First-principles data

thermal ALD of Cu on Cu(111) from Cu(dmap)2, then NH3, doses: 10 Pa for 2 s then 100 Pa for 10 s, with 5 s purges, dmap: 1-dimethylamino-2-propoxide; a mean-field microkinetic model on RPBE//rev-vdW-DF2 (worse than guessing on published processes) (remark: this model missed its lab check; the precursor already loosens a ligand as it lands; the model has no sink for the precursor's carbon, so any that stays limits growth; no growth of Cu; that may be false, as this functional puts deposition too far uphill); net areal density of Cu atoms added per cycle at 100 °C: 0.00 atoms/nm²; net areal density of Cu atoms added per cycle at 200 °C: 0.00 atoms/nm²; net areal density of Cu atoms added per cycle at 300 °C: 0.00 atoms/nm²; net areal density of Cu atoms added per cycle at 400 °C: 0.00 atoms/nm²